DFT results

the reaction HCOOH* → HCOO* + H* on Rh(111) precovered with 1.3 hfac per nm², 1.57 nm² cell, hfac: hexafluoroacetylacetonate | harmonic transition-state theory on RPBE//rev-vdW-DF2 | lg(k_fwd/s⁻¹) at 200 °C: 8.7 | lg(k_fwd/s⁻¹) at 300 °C: 9.4 | lg(k_fwd/s⁻¹) at 400 °C: 10.0 | base-10 logarithm of the per-site reverse rate constant in s⁻¹ at 300 °C and unit coverages: 5.6